Sr3Au2Sn2 in C2/m, (001) surface, 22.7 Å film; optB88-vdW; average DOS within approximately ±0.2 eV of the Fermi level 0.697 states/eV per atom
Co2Mn3Ni5Pt2 in Pm, substitutional Ag on the Pt site (AgPt) (next to 4 Co, 4 Mn, 2 Ni and 2 Pt), 1 in every 4 substituted; PBEsol; substitution energy E_sub 1.41 eV
zincblende mercury sulfide, substitutional Nb on the Hg site (NbHg), 1 in every 16 substituted; r²SCAN+D3(BJ)-ATM (remark: doubtful: the moment doesn't fit the electron count, so bands are partly filled on this k-mesh); cell spin magnetic moment 1.963 μ_B; largest local spin magnetic moment μ_spin 1.098 μ_B
Al6GaInSb8 in Cm; r2SCAN; enthalpy of formation -0.23 eV per atom
Hg3Se4Zn in I-42m, neutral missing Se atom (VSe), 32-atom host supercell, chemical potentials taken from the elemental phases; rev-vdW-DF2 (remark: doubtful: it includes the strain energy of another functional's geometry); E_f 1.33 eV
Sc2MnTeO8 in Cmmm, neutral Mn-on-Sc antisite, 24-atom cell; r2SCAN; cell spin magnetic moment 10 μ_B; largest local spin magnetic moment μ_spin 3.269 μ_B
magnesium nitride (Mg3N2) in R-3c, (11-20)-oriented surface, 8.1 Å thick; BEEF-vdW (remark: doubtful: it includes the strain energy of another functional's geometry); surface energy per unit area 1.57 J m⁻²
AlAsCa2Ge(010) slab in P2_1/m, 16.9 Å thick; SevenNet-0 (machine-learned potential); surface energy per unit area 0.71 J m⁻²
GeMg3N8Si4 in C2, neutral antisite Mg on the Si sublattice (MgSi) (site 2 of 3), 32-atom host supercell, chemical potentials taken from the elemental phases; r2SCAN; E_f -0.02 eV
Sc2Ti2Ni8Al3Ga in Cm; PBEsol; average DOS within approximately ±0.4 eV of the Fermi level 0.721 states/eV per atom; excess enthalpy over a mechanical mixture of P-6m2 ScTiNi4Al2 and P-6m2 ScTiNi4Ga2 -0.351 meV per atom
Sc4AgCu2Ga in R-3m, (10-10) surface, 6.7 Å film; vdW-DF2; average DOS within approximately ±0.2 eV of the Fermi level 1.024 states/eV per atom
Mg2ScPd2 in P-3m1; r²SCAN+SOC; average DOS within approximately ±0.4 eV of the Fermi level 0.526 states/eV per atom
N2NbTa(100) slab in Imm2, 8.7 Å thick; PBEsol; surface energy per unit area 3.56 J m⁻²
BaYAgSe3 in Cmcm, (110) surface, 4.0 Å film; HSE06; average distance from each atom to its closest neighbor 2.730 Å; z_max − z_min of the slab's atomic positions 3.199 Å; shortest nearest-neighbor distance 2.561 Å
Ir2PdGa3 in P4/mmm, (101) surface, 11.2 Å film; r2SCAN; average DOS within approximately ±0.2 eV of the Fermi level 0.332 states/eV per atom
Hf2NiTi in P4/mmm, substitutional Nb on the Hf site (NbHf), 1 in every 16 substituted; PBEsol (remark: doubtful: the cells may differ in a second way, such as a distortion that only some of them made, so their differences needn't come from the stated change); substitution energy E_sub 0.35 eV
Si2Sn3 in Cm, substitutional Al on the Si site (AlSi) (next to 1 Si and 3 Sn), 1 in every 12 substituted; r2SCAN; unit cell dimension a 7.473 Å; b lattice parameter 21.81 Å; cell parameter along the c axis 4.273 Å; average bond length at the dopant site (4 nearest neighbors) 2.601 Å; ΔV/V (per-atom volumes) 0.543 %
GePPd2Sr in I4mm; r2SCAN; average DOS within approximately ±0.4 eV of the Fermi level 0.452 states/eV per atom
Co2Ni2Ru3 in Cm; MACE-MPA-0 (machine-learned potential); lowest zone-centre optic mode frequency (negative when imaginary) 115.4 cm⁻¹
Cu5Ni6Ta(001) slab in P2/m, 18.4 Å thick; r2SCAN; electron work function 4.85 eV
Ga2OTi6 in Fm-3m; HISS; calculated band gap E_g 0.36 eV
Ga2MnO8W in Cmmm; r²SCAN+rVV10; largest local spin magnetic moment μ_spin 2.591 μ_B
CaMg6O8Zn in P4/mmm, neutral interstitial Li atom (Li_i), supercell of 32 atoms; LAK (remark: doubtful); cell spin magnetic moment 0.111 μ_B; largest local spin magnetic moment μ_spin 0.042 μ_B
Al3La9O2 in P-3m1, substitutional C on the O site (CO), 1 in every 4 substituted; PBEsol; substitution energy E_sub 5.24 eV
GeSe3Sn in P-31m, substitutional Bi on the Sn site (BiSn), 1 in every 6 substituted; MS-B86bl (remark: doubtful: the cells may differ in a second way, such as a distortion that only some of them made, so their differences needn't come from the stated change); average DOS within approximately ±0.4 eV of the Fermi level 0.274 states/eV per atom
Mg2SeTe(11-20) slab in R3m, 15.3 Å thick; revTPSS; ionization energy 5.78 eV
PtNi4 in I4/m, neutral Ni vacancy, 30-atom cell; r2SCAN; average DOS within approximately ±0.4 eV of the Fermi level 1.090 states/eV per atom; spin polarization near E_F -71.00 %; cell spin magnetic moment 20.49 μ_B; largest local spin magnetic moment μ_spin 0.894 μ_B
Al4Ir3Pt in P4/mmm; HSE06 (remark: doubtful: it includes the strain energy of another functional's geometry); enthalpy of formation -1.14 eV per atom
Ir3La2NiP4 in P-4m2, neutral missing La atom (VLa), 40-atom host supercell, chemical potentials taken from the elemental phases; HSE06 (remark: doubtful: it includes the strain energy of another functional's geometry); E_f 5.45 eV
GeRh2SiSr2 in P4mm, substitutional Ca on the Sr site (CaSr) (next to 4 Rh and 4 Si), 1 in every 8 substituted; HSE06; substitution energy E_sub -0.02 eV
AgMg4Sc3 in P4/mmm, substitutional Cd on the Sc site (CdSc) (14-fold site), 1 in every 12 substituted; MS-B86bl; average DOS within approximately ±0.4 eV of the Fermi level 0.733 states/eV per atom
O4UY in I4_1/amd, neutral interstitial Li atom (Li_i), supercell of 24 atoms; r2SCAN (remark: doubtful); average DOS within approximately ±0.4 eV of the Fermi level 0.284 states/eV per atom; spin polarization near E_F 99.57 %